Calculated properties

Task: estimate the DFT (r2SCAN) result for neutral Ta on the Nb site in TaNb2Mo2Si10 (tantalum niobium molybdenum silicide) [Fmmm, orthorhombic] (45-atom supercell).
Answer: density of electronic states g(E) within roughly 0.4 eV on either side of the Fermi level 0.260 states/eV per atom